Computed values

Formula & Case & Functional & Remark & Minimum Ga–As bond length [angstrom] & Largest bond length d(Ga–As) [angstrom] & Surface–adsorbate Ga–F bond length [angstrom] \\
\hline
clean In$_{0.5}$Ga$_{0.5}$As(110) slab & surface Ga atom (bonded to 3 As, and to F of the adsorbate; 2.7 Å below the adsorbate-free surface's top heavy atom) beside reacted NF3 (split into F2N (on As) and F (on Ga and In)), θ = 0.69 nm⁻² & r2SCAN+rVV10 & the alloy is an ordered stand-in; other products may be lower & 2.41 & 2.46 & 1.88 \\